a calculation of effective masses (r2SCAN on HSE06's structure, without spin-orbit coupling) gives Zn<sub>2</sub>AlPN<sub>4</sub> (Pmn2<sub>1</sub>, #31) an electron density-of-states effective mass of 0.34 mₑ, a valence-band DOS effective mass of 2.10 mₑ, a direction-averaged hole mass of 1.31 mₑ, a minimum interband spacing to the next-higher band over near-edge electron states of 1.83 eV, an electron effective mass in the lightest direction of 0.35 mₑ and an electron effective mass in the heaviest direction of 0.35 mₑ.
r2SCAN gives Li<sub>2</sub>SiS<sub>3</sub> (Cmc2<sub>1</sub>, #36) an electron density-of-states effective mass of 1.63 mₑ, a valence-band DOS effective mass of 2.74 mₑ, a minimum interband spacing to the next-higher band over near-edge electron states of 0.25 eV, an electron effective mass in the lightest direction of 0.51 mₑ, an electron effective mass in the heaviest direction of 0.87 mₑ and an absolute CBM offset between spin channels of 0.00 eV.
r2SCAN+rVV10 gives NaAgAl<sub>2</sub>O<sub>4</sub> (P2<sub>1</sub>, #4) an electron density-of-states effective mass of 0.44 mₑ, a valence-band DOS effective mass of 6.95 mₑ, a minimum interband spacing to the next-higher band over near-edge electron states of 3.66 eV, an electron effective mass in the lightest direction of 0.40 mₑ, an electron effective mass in the heaviest direction of 0.48 mₑ and an absolute CBM offset between spin channels of 0.00 eV.
r2SCAN predicts that Ag<sub>2</sub>ZnSiO<sub>4</sub> (P2<sub>1</sub>/c, #14) has an electron density-of-states effective mass of 0.44 mₑ, a valence-band DOS effective mass of 5.25 mₑ, a minimum interband spacing to the next-higher band over near-edge electron states of 1.15 eV, an electron effective mass in the lightest direction of 0.32 mₑ, an electron effective mass in the heaviest direction of 0.58 mₑ and an absolute CBM offset between spin channels of 0.00 eV.
r2SCAN+rVV10, without spin-orbit coupling, at 300 K gives NiHf<sub>3</sub>Se<sub>6</sub> (P6<sub>3</sub>cm, #185) an electron density-of-states effective mass of 1.33 mₑ and a valence-band DOS effective mass of 0.71 mₑ.
r2SCAN predicts that K2TiTeO6 (Fm-3m) has an electron density-of-states effective mass of 0.92 mₑ, a valence-band DOS effective mass of 7.03 mₑ, a minimum interband spacing to the next-higher band over near-edge electron states of 0.83 eV, an electron effective mass in the lightest direction of 0.45 mₑ, an electron effective mass in the heaviest direction of 0.45 mₑ and an absolute CBM offset between spin channels of 0.00 eV.
r2SCAN gives BaCa2MgCd5AsP5 (Cm) an electron density-of-states effective mass of 0.14 mₑ, a valence-band DOS effective mass of 0.77 mₑ, a minimum interband spacing to the next-higher band over near-edge electron states of 0.24 eV, an electron effective mass in the lightest direction of 0.14 mₑ, an electron effective mass in the heaviest direction of 0.17 mₑ and an absolute CBM offset between spin channels of 0.00 eV.
r2SCAN+rVV10, without spin-orbit coupling, at 300 K predicts that CaGa2Si2As2 (R-3m) has an electron density-of-states effective mass of 1.51 mₑ and a valence-band DOS effective mass of 0.21 mₑ.
r2SCAN+rVV10, without spin-orbit coupling, at 300 K gives Ga2GeTe (Pmc21) an electron density-of-states effective mass of 0.42 mₑ and a valence-band DOS effective mass of 0.78 mₑ.
r2SCAN+rVV10 predicts that Zn<sub>3</sub>In<sub>2</sub>F<sub>8</sub> (C2/m, #12) has an electron density-of-states effective mass of 1.60 mₑ, a valence-band DOS effective mass of 2.81 mₑ, a minimum interband spacing to the next-higher band over near-edge electron states of 0.06 eV, an electron effective mass in the lightest direction of 0.63 mₑ, an electron effective mass in the heaviest direction of 0.92 mₑ and an absolute CBM offset between spin channels of 0.00 eV.
r2SCAN predicts that antifluorite Li<sub>2</sub>S has an electron density-of-states effective mass of 0.86 mₑ, a valence-band DOS effective mass of 3.82 mₑ, a minimum interband spacing to the next-higher band over near-edge electron states of 3.72 eV, an electron effective mass in the lightest direction of 0.40 mₑ, an electron effective mass in the heaviest direction of 0.40 mₑ and an absolute CBM offset between spin channels of 0.00 eV.
r2SCAN predicts that MgZn<sub>7</sub>O<sub>8</sub> (F-43m, #216) has an electron density-of-states effective mass of 0.22 mₑ, a valence-band DOS effective mass of 4.33 mₑ, a minimum interband spacing to the next-higher band over near-edge electron states of 4.30 eV, an electron effective mass in the lightest direction of 0.23 mₑ, an electron effective mass in the heaviest direction of 0.23 mₑ and an absolute CBM offset between spin channels of 0.00 eV.
r2SCAN gives Li<sub>5</sub>SbO<sub>5</sub> (C2/m, #12) an electron density-of-states effective mass of 0.56 mₑ, a valence-band DOS effective mass of 3.65 mₑ, a minimum interband spacing to the next-higher band over near-edge electron states of 2.08 eV, an electron effective mass in the lightest direction of 0.50 mₑ, an electron effective mass in the heaviest direction of 0.72 mₑ and an absolute CBM offset between spin channels of 0.00 eV.
r2SCAN+rVV10 predicts that TlAgAlOF<sub>5</sub> (Imma, #74) has an electron density-of-states effective mass of 0.77 mₑ, a valence-band DOS effective mass of 4.81 mₑ, a minimum interband spacing to the next-higher band over near-edge electron states of 2.78 eV, an electron effective mass in the lightest direction of 0.49 mₑ, an electron effective mass in the heaviest direction of 1.10 mₑ and an absolute CBM offset between spin channels of 0.00 eV.
r2SCAN gives SrBr<sub>2</sub> (P4/n, #85) an electron density-of-states effective mass of 0.33 mₑ, a valence-band DOS effective mass of 4.46 mₑ, a minimum interband spacing to the next-higher band over near-edge electron states of 0.47 eV, an electron effective mass in the lightest direction of 0.32 mₑ, an electron effective mass in the heaviest direction of 0.36 mₑ and an absolute CBM offset between spin channels of 0.00 eV.
r2SCAN+rVV10, without spin-orbit coupling, at 300 K predicts that ZrSe<sub>2</sub> (Fd-3m, #227) has an electron density-of-states effective mass of 0.40 mₑ and a valence-band DOS effective mass of 0.92 mₑ.
r2SCAN predicts that Ba<sub>2</sub>PtTiO<sub>6</sub> (Fm-3m, #225) has an electron density-of-states effective mass of 3.83 mₑ, a valence-band DOS effective mass of 11.11 mₑ, a minimum interband spacing to the next-higher band over near-edge electron states of 0.00 eV, an electron effective mass in the lightest direction of 0.41 mₑ, an electron effective mass in the heaviest direction of 0.41 mₑ and an absolute CBM offset between spin channels of 0.00 eV.
r2SCAN gives Mg<sub>4</sub>HfN<sub>4</sub> (P-1, #2) an electron density-of-states effective mass of 0.35 mₑ, a valence-band DOS effective mass of 4.12 mₑ, a minimum interband spacing to the next-higher band over near-edge electron states of 1.32 eV, an electron effective mass in the lightest direction of 0.29 mₑ, an electron effective mass in the heaviest direction of 0.49 mₑ and an absolute CBM offset between spin channels of 0.00 eV.
r2SCAN+rVV10 predicts that AgAlGeO<sub>4</sub> (I-4, #82) has an electron density-of-states effective mass of 0.38 mₑ, a valence-band DOS effective mass of 12.26 mₑ, a minimum interband spacing to the next-higher band over near-edge electron states of 4.63 eV, an electron effective mass in the lightest direction of 0.38 mₑ, an electron effective mass in the heaviest direction of 0.40 mₑ and an absolute CBM offset between spin channels of 0.00 eV.
r2SCAN, without spin-orbit coupling, at 300 K predicts that perovskite KTaO<sub>3</sub> has an electron density-of-states effective mass of 1.78 mₑ and a valence-band DOS effective mass of 7.62 mₑ.
a calculation of effective masses (r2SCAN on HSE06's structure, without spin-orbit coupling) predicts that HfAs<sub>2</sub>O<sub>7</sub> (P2<sub>1</sub>/c, #14) has an electron density-of-states effective mass of 0.57 mₑ, a valence-band DOS effective mass of 7.22 mₑ, a direction-averaged hole mass of 10.01 mₑ, a minimum interband spacing to the next-higher band over near-edge electron states of 0.25 eV, an electron effective mass in the lightest direction of 0.54 mₑ and an electron effective mass in the heaviest direction of 0.62 mₑ.
r2SCAN predicts that antifluorite Li<sub>2</sub>O has an electron density-of-states effective mass of 1.12 mₑ, a valence-band DOS effective mass of 7.17 mₑ, an electron effective mass in the lightest direction of 0.52 mₑ, an electron effective mass in the heaviest direction of 0.52 mₑ, an absolute CBM offset between spin channels of 0.00 eV and a minimum energy spacing between the highest and second-highest valence bands near the band edge of 0.00 eV.
r2SCAN+U predicts that Bi<sub>2</sub>CoMnO<sub>6</sub> (P2<sub>1</sub>/c, #14) has an electron density-of-states effective mass of 0.51 mₑ, a valence-band DOS effective mass of 2.37 mₑ, a minimum interband spacing to the next-higher band over near-edge electron states of 0.00 eV, an electron effective mass in the lightest direction of 0.61 mₑ, an electron effective mass in the heaviest direction of 0.96 mₑ and an absolute CBM offset between spin channels of 1.05 eV.
r2SCAN+rVV10 gives HgCdAsBr (P2/m, #10) an electron density-of-states effective mass of 0.20 mₑ, a valence-band DOS effective mass of 0.79 mₑ, a minimum interband spacing to the next-higher band over near-edge electron states of 0.94 eV, an electron effective mass in the lightest direction of 0.12 mₑ, an electron effective mass in the heaviest direction of 0.33 mₑ and an absolute CBM offset between spin channels of 0.00 eV.